Simulation summary

- YZr2N3 (P-3m1, trigonal): r2SCAN field gradient Vzz (Y) -3.06 ×10²¹ V/m², field gradient's asymmetry (Y) 0.00, field gradient Vzz (Zr) 0.56 ×10²¹ V/m², field gradient's asymmetry (Zr) 0.00, quadrupole coupling size (Zr) 2.39 MHz, highest NQR line (Zr) 0.716 MHz
- Cr3Ni (Pm-3n, cubic): r2SCAN field gradient Vzz (Cr) 4.72 ×10²¹ V/m², field gradient's asymmetry (Cr) 0.05, quadrupole coupling size (Cr) 17.1 MHz, highest NQR line (Cr) 8.56 MHz, field gradient Vzz (Ni) 3.64 ×10²¹ V/m², field gradient's asymmetry (Ni) 0.00
- Cs2Al2Sb2O7 (P-3m1): r2SCAN field gradient Vzz (Cs) 4.06 ×10²¹ V/m², field gradient's asymmetry (Cs) 0.00, quadrupole coupling size (Cs) 0.337 MHz, highest NQR line (Cs) 0.072 MHz, field gradient Vzz (Al) -0.94 ×10²¹ V/m², field gradient's asymmetry (Al) 0.00
- Ba2YMoO6 (C2/m): r2SCAN+U field gradient Vzz (Mo) 6.83 ×10²¹ V/m², field gradient's asymmetry (Mo) 0.08, quadrupole coupling size (Mo) 3.63 MHz, highest NQR line (Mo) 1.09 MHz